* monoclinic MgZn2CdTe4 [Pm]: revPBE0 Debye temperature (elastic) 198.5 K
* trigonal Zr3S4Se2 [P31m]: vdW-DF3-opt1 formation enthalpy -1.62 eV per atom
* AuCNS [Pnnm]: GGA-PBEsol theoretical density 5.574 g cm⁻³, average distance from each atom to its closest neighbor 1.499 angstrom, a-axis lattice constant 7.756 angstrom, lattice parameter b 10.53 angstrom, c lattice constant 3.723 angstrom, mean Au NN distance 2.002 angstrom
* tetragonal HfGeO4 (hafnium germanate) [P-421m]: r²SCAN (remark: doubtful: two programs disagree under PBEsol) orientation-averaged phonon thermal conductivity at room temperature 10.31 W/m-K, lattice thermal conductivity perpendicular to the c axis at room temperature 9.536 W/m-K, lattice thermal conductivity in the c direction at room temperature 11.86 W/m-K, isotropic average of the lattice thermal conductivity tensor at room temperature in the absence of isotopic disorder 10.40 W/m-K